Simulation summary

CaLaZn (space group No. 107), (110) facet, slab thickness = 5.1 Å
functional: r2SCAN
work function φ: 3.0 eV

MgYAu2Zn2 (space group No. 164), (11-20) facet, slab thickness = 6.7 Å
functional: LDA
work function φ: 3.8 eV

V2Ru2Ga (space group No. 63), (010) facet, slab thickness = 10.6 Å
functional: PBEsol
work function φ: 5.1 eV

MgAg3, (0001) thin film, thickness ≈ 7 Å, Cd substituted for the outermost Ag
functional: BLYP
remark: doubtful
work function φ: 3.3 eV

beta-tungsten monoboride, (100) facet, slab thickness = 4.7 Å
functional: HSE06
work function φ: 4.7 eV

Mg3Y2Au4, (10-10) thin film, approximately 8 Å thick, indexed in the ordered unit cell, with Cu on the outermost Au sites
functional: PBEsol
work function φ: 3.4 eV

Co3Pt (space group No. 139), (100) facet, slab thickness = 3.6 Å
functional: PBEsol
work function φ: 5.0 eV

AgCu3 (space group No. 166), (11-20) facet, slab thickness = 6.6 Å
functional: AM05
work function φ: 4.2 eV

CeRh2Ge2 (space group No. 139), (100) facet, slab thickness = 4.1 Å
functional: HSE06
remark: doubtful
work function φ: 4.2 eV

Ta12Cr (space group R-3m), (10-11) surface, 9.2 Å film
functional: PBEsol
work function φ: 4.2 eV

ordered Ta2Ga0.5Al0.5C (space group No. 187), (11-20) facet, slab thickness = 6.2 Å
functional: HSE06
work function φ: 3.8 eV

TiPdSi (space group No. 189), (10-10) facet, slab thickness = 3.7 Å
functional: PBEsol
work function φ: 4.6 eV

WNiSi (space group No. 62), (001) facet, slab thickness = 13.9 Å
functional: HISS
work function φ: 4.5 eV

CaAuIn (space group No. 62), (100) facet, slab thickness = 14.6 Å
functional: PBEsol
work function φ: 2.8 eV

Y3Si, (010) thin film, thickness ≈ 14 Å, Sc substituted for the outermost Y
functional: HSE06
work function φ: 3.3 eV

TiMoC2 (space group R-3m), (10-10) surface, 4.4 Å film
functional: r2SCAN
work function φ: 4.4 eV

Mg3Y3IrZn2 (space group No. 189), (10-10) facet, slab thickness = 12.3 Å
functional: PBEsol
work function φ: 3.1 eV

CaY2Ag6 (space group No. 191), (10-10) facet, slab thickness = 21.0 Å
functional: r2SCAN
work function φ: 3.8 eV

Pt5Al (space group No. 123), (110) facet, slab thickness = 9.8 Å
functional: r2SCAN+rVV10+SOC
work function φ: 5.4 eV

Ta4VGe3 (space group No. 140), (100) facet, slab thickness = 10.0 Å
functional: r2SCAN+SOC
work function φ: 4.5 eV

Ta5RhPt4 (space group No. 123), (101) facet, slab thickness = 5.5 Å
functional: HSE06
work function φ: 4.7 eV

V3S4 (trivanadium tetrasulfide) (space group No. 12), (010) facet, slab thickness = 4.8 Å
functional: PBEsol
remark: not the ground state
work function φ: 5.1 eV

Mo2RhNi (space group No. 139), (100) facet, slab thickness = 7.5 Å
functional: rMS-RPBEl
work function φ: 4.2 eV

La2BiS (space group No. 166), (11-20) facet, slab thickness = 10.9 Å
functional: r2SCAN
work function φ: 3.0 eV